Simulation summary

- Cu4GeSe6Si (No. 8): mBEEF (remark: doubtful: it includes the strain energy of another functional's geometry) energy of mixing from Cu2GeSe3 and Cu2SiSe3 in the Imm2 structure -1.672 meV/atom